Simulation summary

Crystal & Case & Method & Remark & Binding energy (positive if bound) relative to interstitial F 5.0 Å into the amorphous InGaZnO4 (Fermi level at the VBM of amorphous InGaZnO4) [eV] & Binding energy (positive if bound) relative to interstitial F 5.0 Å into the amorphous InGaZnO4 (Fermi level at mid-gap of amorphous InGaZnO4) [eV] & Binding energy (positive if bound) relative to interstitial F 5.0 Å into the amorphous InGaZnO4 (Fermi level at the CBM of amorphous InGaZnO4) [eV] \\
\hline
Ga-site W with added F close to the a-HfO$_2$/a-InGaZnO$_4$ interface & z = 2.8 Å into amorphous InGaZnO$_4$, with z = 0 at interface 1 & r²SCAN & one site in one model; a lower state of another sort isn't counted; its depth differs with its charge; not checked against measurements & 0.67 & 0.67 & 0.67 \\